DFT results

Q: What does HSE06 give for orthorhombic CoPt2 intermetallic (space group Immm) (remark: doubtful: the run may have ended in a false, metastable or unconverged electronic or spin state)?
A: The density of states within about 0.2 eV of the Fermi level is 0.502 states/eV per atom, the spin polarisation near the Fermi level is -35.64 % and the largest spin moment on one atom is 2.445 μB.

Q: What does HSE06+D3(BJ) give for HfZrSe2Te2 (space group Cm)?
A: The density of states within about 0.2 eV of the Fermi level is 0.094 states/eV per atom.

Q: What does r2SCAN+rVV10 give for trigonal ordered PtSe1.5Te0.5 (space group P3m1)?
A: The density of states within about 0.2 eV of the Fermi level is 0.257 states/eV per atom.

Q: What does r2SCAN give for monoclinic Pb2Ge3C (space group Cm) (4 GPa)?
A: The density of states within about 0.2 eV of the Fermi level is 0.102 states/eV per atom.

Q: What does r2SCAN give for HfMo2CN2 (space group I4mm)?
A: The density of states within about 0.2 eV of the Fermi level is 0.325 states/eV per atom, the Drude plasma energy (mean over directions) is 5.151 eV, the Drude plasma energy (in the basal plane) is 6.231 eV, the Drude plasma energy (along c) is 1.395 eV, the resistivity times mean free path, ρλ (mean over directions) is 11.79 10⁻¹⁶ Ω m² and the resistivity times mean free path, ρλ (in the basal plane) is 8.090 10⁻¹⁶ Ω m².

Q: What does r2SCAN give for trigonal ordered Ga0.75Al0.25As0.25Sb0.75 (space group P3m1) (-3% strain along the [11-20] axis, no transverse cell relaxation)?
A: The density of states within about 0.2 eV of the Fermi level is 0.020 states/eV per atom, the energy relative to the unstrained cell is 8.591 meV/atom and the uniaxial stress, positive in tension is -3.455 GPa.

Task: estimate the LDA (VWN) result for cubic Te (space group Pm-3m) (3 GPa).
Answer: density of states within about 0.2 eV of the Fermi level 0.529 states/eV per atom, mean Fermi velocity 16.40 10⁵ m/s, Drude plasma energy (mean over directions) 11.27 eV and resistivity times mean free path, ρλ (mean over directions) 6.367 10⁻¹⁶ Ω m²

Task: estimate the r2SCAN result for orthorhombic Ta4C3Si (space group Pmm2).
Answer: density of states within about 0.2 eV of the Fermi level 0.278 states/eV per atom

Q: What does LDA give for rhombohedral Hf2ZnN (hafnium zinc nitride) (space group R-3m)?
A: The density of states within about 0.2 eV of the Fermi level is 0.449 states/eV per atom and the mean Fermi velocity is 4.069 10⁵ m/s.

Task: estimate the r2SCAN result for orthorhombic MoNi intermetallic (space group Pmma) (+6.75% [001]/[100] shear strain).
Answer: density of states within about 0.2 eV of the Fermi level 0.859 states/eV per atom, mean Fermi velocity 3.311 10⁵ m/s, energy relative to the unstrained cell 19.78 meV/atom and shear stress 7.006 GPa

Task: estimate the r2SCAN result for tetragonal PdGeSi (space group I4mm).
Answer: density of states within about 0.2 eV of the Fermi level 0.441 states/eV per atom and mean Fermi velocity 8.654 10⁵ m/s

Q: What does r2SCAN+D3(BJ)-ATM give for monoclinic La4AsPI4 (space group C2/m)?
A: The density of states within about 0.2 eV of the Fermi level is 0.361 states/eV per atom.

Q: What does r2SCAN give for trigonal Sc2HfIr2 intermetallic (space group P-3m1)?
A: The density of states within about 0.2 eV of the Fermi level is 0.552 states/eV per atom, the Drude plasma energy (mean over directions) is 4.438 eV, the Drude plasma energy (in the basal plane) is 4.315 eV, the Drude plasma energy (along c) is 4.675 eV, the resistivity times mean free path, ρλ (mean over directions) is 13.90 10⁻¹⁶ Ω m² and the resistivity times mean free path, ρλ (in the basal plane) is 14.79 10⁻¹⁶ Ω m².

Task: estimate the rVV10 result for NbWSe2Te2 (space group P3m1).
Answer: density of states within about 0.2 eV of the Fermi level 0.576 states/eV per atom, shear modulus (Hill average) 25.39 GPa, Young's modulus (Hill average) 63.88 GPa, elastic constant C11 125.0 GPa, elastic constant C12 35.34 GPa and elastic constant C13 14.49 GPa

Task: estimate the HISS result for tetragonal Fe4Co5 intermetallic (space group I4/mmm) (in the Fe4Pd5 lattice) (remark: doubtful: it relaxed to a cell whose proportions differ from the given one's by over 8%).
Answer: density of states within about 0.2 eV of the Fermi level 0.175 states/eV per atom, spin polarisation near the Fermi level 29.49 % and largest spin moment on one atom 3.430 μB

Q: What does r2SCAN+SOC give for orthorhombic Y2PdCuAl4 intermetallic (space group Amm2)?
A: The density of states within about 0.2 eV of the Fermi level is 0.265 states/eV per atom.

Task: estimate the HSE06 result for tetragonal ZrZnGa2 intermetallic (space group P4/mmm) (1.5 GPa).
Answer: density of states within about 0.2 eV of the Fermi level 0.217 states/eV per atom and mean Fermi velocity 9.793 10⁵ m/s

Task: estimate the LDA result for orthorhombic Ru2IrAg intermetallic (space group Pmmm).
Answer: density of states within about 0.2 eV of the Fermi level 1.094 states/eV per atom and mean Fermi velocity 3.630 10⁵ m/s

Task: estimate the optB88-vdW result for rhombohedral TiZrVSe6 (titanium zirconium vanadium selenide) (space group R3).
Answer: density of states within about 0.2 eV of the Fermi level 0.550 states/eV per atom, spin polarisation near the Fermi level 77.54 % and largest spin moment on one atom 1.371 μB

Task: estimate the LDA result for NiAs-type SnCu.
Answer: density of states within about 0.2 eV of the Fermi level 0.332 states/eV per atom and mean Fermi velocity 11.62 10⁵ m/s

Q: What does LDA give for monoclinic Ag4HClBr2 (space group P2/m)?
A: The density of states within about 0.2 eV of the Fermi level is 0.019 states/eV per atom.

Task: estimate the AM05 result for hexagonal Ni6GeSi2 (space group P-6) (in the Pd6GeSi2 lattice).
Answer: density of states within about 0.2 eV of the Fermi level 0.404 states/eV per atom

Q: What does PBEsol give for tetragonal Rh2ZnGa intermetallic (space group P4/mmm)?
A: The density of states within about 0.2 eV of the Fermi level is 0.275 states/eV per atom, the mean Fermi velocity is 7.148 10⁵ m/s, the shear modulus (Hill average) is 95.46 GPa, the Young's modulus (Hill average) is 248.6 GPa, the elastic constant C11 is 313.1 GPa and the elastic constant C12 is 160.2 GPa.

Q: What does r2SCAN-L give for tetragonal MoNb3C2N2 (space group P4/mmm)?
A: The density of states within about 0.2 eV of the Fermi level is 0.461 states/eV per atom.

Q: What does MS2 give for NbMo2 (space group P4/mmm) (remark: doubtful)?
A: The density of states within about 0.2 eV of the Fermi level is 0.499 states/eV per atom.

Q: What does BEEF-vdW give for TaWRu4Rh2 (space group P4/mmm)?
A: The density of states within about 0.2 eV of the Fermi level is 0.904 states/eV per atom.

Q: What does WC give for cubic Pt7Cu intermetallic (space group Fm-3m) (remark: doubtful)?
A: The density of states within about 0.2 eV of the Fermi level is 1.290 states/eV per atom.

Q: What does r2SCAN+SOC give for rhombohedral Zr2GeC (space group R3m)?
A: The density of states within about 0.2 eV of the Fermi level is 0.436 states/eV per atom and the mean Fermi velocity is 5.342 10⁵ m/s.

Q: What does PBEsol give for orthorhombic Ca2Pd3 intermetallic (space group Immm)?
A: The density of states within about 0.2 eV of the Fermi level is 0.350 states/eV per atom, the shear modulus (Hill average) is 29.61 GPa, the Young's modulus (Hill average) is 79.27 GPa, the Drude plasma energy (mean over directions) is 3.595 eV, the resistivity times mean free path, ρλ (mean over directions) is 23.55 10⁻¹⁶ Ω m² and the Poisson's ratio (Hill average) is 0.339.

Task: estimate the PBEsol result for SrRuPb2O6 (space group R-3).
Answer: density of states within about 0.2 eV of the Fermi level 0.379 states/eV per atom, spin polarisation near the Fermi level 22.67 %, shear modulus (Hill average) 33.40 GPa, Young's modulus (Hill average) 89.10 GPa, elastic constant C11 146.8 GPa and elastic constant C12 82.74 GPa

Task: estimate the PBEsol result for Zr3NbC4 (space group Cmmm).
Answer: density of states within about 0.2 eV of the Fermi level 0.244 states/eV per atom

Q: What does WC give for rhombohedral Ir3Pd intermetallic (space group R-3m)?
A: The density of states within about 0.2 eV of the Fermi level is 1.095 states/eV per atom and the mean Fermi velocity is 4.828 10⁵ m/s.